Within r2SCAN meta-GGA, MgCd₃S₃Se (R3m, No. 160) is found to have an average volume per atom of 25.5 A^3/atom. TiZr₃O₆Se₂ (Pm, No. 6) (under 3 GPa) was studied in SCAN (remark: doubtful), where its harmonic mean of the directional hole effective masses equals 0.607 m_e. LiBiO2 (P4mm) was studied in r2SCAN meta-GGA, where its harmonic mean of the directional hole effective masses equals 0.854 m_e. Sc₂CaSi₂O₈ (P3̄c1, No. 165) (-2.4% equibiaxial strain in (0001)) was studied in rigid-ion Morse (force field), where its average volume per atom equals 14.4 A^3/atom.